PtPdAlZn in Fmmm / GGA-PBEsol / average distance from Al to its 12 nearest neighbors 2.716 Å